Calculated properties

LiCoMnO4 (Imma) | GGA-PBE | maximum local spin moment 2.479 Bohr magnetons